DFT results

LiTi3Se6 [P-3m1] was studied in rVV10, where its DOS near E<sub>F</sub> (about ±0.2 eV) equals 0.428 states/eV per atom.
Within DFT (LDA), Co2GeSi [Pmn21] (remark: doubtful) is found to have a DOS near E<sub>F</sub> (about ±0.2 eV) of 0.710 states/eV per atom.
Within DFT-PBE, GaAuH2O4 [Pm] is found to have a DOS near E<sub>F</sub> (about ±0.2 eV) of 0.317 states/eV per atom.
GeInSbS4 [I-4m2] was studied in RPBE (remark: doubtful), where its DOS near E<sub>F</sub> (about ±0.2 eV) equals 0.089 states/eV per atom.
the magnesium gallium nitride Mg<sub>3</sub>GaN [#221] was studied in DFT-PBEsol, where its DOS near E<sub>F</sub> (about ±0.2 eV) equals 0.295 states/eV per atom, its Hill-averaged shear modulus G<sub>H</sub> equals 55.19 GPa, its Hill Young's modulus E<sub>H</sub> equals 133.6 GPa, its second-order elastic constant C<sub>11</sub> equals 134.1 GPa, its second-order elastic constant C<sub>12</sub> equals 48.43 GPa and its second-order elastic constant C<sub>44</sub> equals 65.40 GPa.
Mn3SnN [Pm-3m] was studied in revPBE, where its DOS near E<sub>F</sub> (about ±0.2 eV) equals 0.783 states/eV per atom, its DOS spin polarization near E<sub>F</sub> equals -13.89 % and its largest local magnetic moment (spin contribution) equals 0.869 Bohr magnetons. Measurements on Mn3SnN (T1 tetragonal (c/a > 1)) find an ordered moment of 3.5 μB (for Mn, Mn(III) site, approximate, preliminary data, neutron diffraction).
the tantalum tungsten molybdenum sulfide TaWMoS<sub>6</sub> [#156] (+1.5% biaxial strain in (0001), no Poisson relaxation) was studied in vdW-DF-cx, where its DOS near E<sub>F</sub> (about ±0.2 eV) equals 0.274 states/eV per atom.
Within DFT (LDA), intermetallic CuAl<sub>7</sub> [#12] ((001) plane strained biaxially by -2.4%) is found to have a DOS near E<sub>F</sub> (about ±0.2 eV) of 0.361 states/eV per atom.
LaIr2Si2 [P4/nmm] (+2% uniaxial strain along [001]) was studied in optB88-vdW (remark: doubtful), where its DOS near E<sub>F</sub> (about ±0.2 eV) equals 0.610 states/eV per atom.
Within DFT (LDA), Cd3BiNAs2 [P-6m2] (at 1.5 GPa) is found to have a DOS near E<sub>F</sub> (about ±0.2 eV) of 0.245 states/eV per atom.
Within revPBE, GaBSb<sub>2</sub> [#156] (at the lattice parameters of InBSb<sub>2</sub>) is found to have a DOS near E<sub>F</sub> (about ±0.2 eV) of 0.137 states/eV per atom.
the strontium zirconium niobium oxide Sr<sub>2</sub>ZrNbO<sub>6</sub> [#87] ((100) plane strained biaxially by +1.2%) was studied in DFT-PBE, where its DOS near E<sub>F</sub> (about ±0.2 eV) equals 0.253 states/eV per atom, its elastic strain energy equals 3.457 meV per atom and its avg. in-plane stress (+ = tension) equals 3.366 GPa.